We ran DFT (LDA) on Ca2CuN2 (I4/mmm) and found that its N(E) within ~0.4 eV of EF is 0.602 states/eV per atom.

We ran r2SCAN+SOC on neutral antisite tantalum on the titanium sublattice in Ta3Ti2C5 (R-3m) (pure-element reservoirs, 40-atom supercell) (remark: doubtful: it includes the strain energy of another functional's geometry) and found that its formation enthalpy is 0.44 eV.

When FeSeS (P21/c) is calculated with r2SCAN+rVV10, the conduction-band effective mass is 1.65 m₀.

We ran AM05 on neutral antisite aluminum on the rhodium sublattice in W2RhAl5 (P4/mmm) (pure-element reservoirs, 32-atom supercell) (remark: doubtful: it includes the strain energy of another functional's geometry) and found that its formation enthalpy is -0.83 eV.